We ran r2SCAN+U+rVV10 on the rubidium copper hafnium chloride RbCu2HfCl8 in P-1, No. 2 and found that its E_form is -1.55 eV per atom.